bare tetragonal SrTiO3(001), SrO-ended, ordered monolayer of the alcohol C8H18O (R-OH → RO* + H*, R = octyl, H* on a surface anion), coverage 4.95 molecules nm⁻², 3 per surface cell; r²SCAN+rVV10 on rev-vdW-DF2 geometries (remark: not checked against measurements); grafting energy per molecule from the vapour onto the ungrafted surface (favourable when negative) -1.91 eV
bare Pt(111), ordered monolayer of the alkyne C20H38 (R-C≡CH → RCC* + ½ H2, R = octadecyl), 4.28 molecules per nm², 2 per cell; BEEF-vdW on rev-vdW-DF2 geometries (remark: not checked against measurements; includes a rearrangement of the surface); grafting energy per molecule from the vapour onto the ungrafted surface (favourable when negative) -1.84 eV
unmodified copper (110), ordered monolayer of the thiol C6H6S (R-SH → RS* + ½ H2, R = phenyl), coverage 4.46 molecules nm⁻², 2 per surface cell; optB88-vdW on rev-vdW-DF2 geometries (remark: not checked against measurements; without the metal adatoms that real thiolates bind; a thicker slab binds a little more weakly); grafting energy per molecule from the vapour onto the ungrafted surface (favourable when negative) -1.83 eV
4H-SiC(0001), with one OH on each top Si atom, ordered monolayer of the silanetriol C11H24O3Si (O-H* + R-Si(OH)3 → O-Si(OH)2R* + H2O, R = undec-10-enyl), 4.07 molecules per nm², 1 per cell; r²SCAN+rVV10 on rev-vdW-DF2 geometries (remark: not checked against measurements; on the hexagonally stacked one of this polytype's two terraces; the silanes aren't cross-linked); grafting energy per molecule from the vapour onto the ungrafted surface (favourable when negative) -1.25 eV
clean rutile TiO₂ (110) surface, ordered monolayer of the thiol C11H24OS (R-SH → RS* + H*, R = 11-hydroxyundecyl, H* on a surface anion), coverage 3.49 molecules nm⁻², 2 per surface cell; r²SCAN+rVV10 on rev-vdW-DF2 geometries (remark: not checked against measurements; sensitive to the slab's thickness; protons moved, so the layer isn't quite the equation's product); grafting energy per molecule from the vapour onto the ungrafted surface (favourable when negative) -1.95 eV
bare La₂O₃(0001) in its hexagonal polymorph, ordered monolayer of the carboxylic acid C5H10O2 (R-COOH → RCOO* + H*, R = butyl, H* on a surface anion), coverage 2.99 molecules nm⁻², 2 per surface cell; r²SCAN+rVV10 on rev-vdW-DF2 geometries (remark: not checked against measurements; includes a rearrangement of the surface); grafting energy per molecule from the vapour onto the ungrafted surface (favourable when negative) -2.31 eV
bare RuAl(110), ordered monolayer of the carboxylic acid C12H22O2 (R-COOH → RCOO* + ½ H2, R = undec-10-enyl), 3.19 molecules per nm², 2 per cell; BEEF-vdW on rev-vdW-DF2 geometries (remark: not checked against measurements; r2SCAN+rVV10's magnetism here may be an artefact); grafting energy per molecule from the vapour onto the ungrafted surface (favourable when negative) -1.66 eV; work function Φ of the uncoated substrate 4.91 eV
bare Ir(111), ordered monolayer of the carboxylic acid C11H5F17O2 (R-COOH → RCOO* + ½ H2, R = 1H,1H,2H,2H-perfluorodecyl), 2.62 molecules per nm², 1 per cell; r²SCAN+rVV10 on rev-vdW-DF2 geometries (remark: not checked against measurements; a thicker slab probably binds a little more strongly); grafting energy per molecule from the vapour onto the ungrafted surface (favourable when negative) -1.68 eV